DFT results

Task: estimate the r2SCAN+rVV10 result for CoGaS3 (R3m).
Answer: density 4.22 g/cm³, energy above competing phases 70 meV/atom and cohesive energy 4.06 eV/atom

Task: estimate the r2SCAN+rVV10 result for Nb3Mo18Tc4S47 (P3).
Answer: density 5.01 g/cm³, energy above competing phases 50 meV/atom and cohesive energy 5.11 eV/atom